{"compound": "lanthanum telluride La5Te7", "space_group": "P-1, triclinic", "system": "(11-1) slab", "method": "r²SCAN+rVV10", "specific surface energy [J/m^2]": 0.5}
{"compound": "Li2AgSn2", "space_group": "I41/amd", "system": "(001) surface", "method": "r2SCAN", "specific surface energy [J/m^2]": 0.7}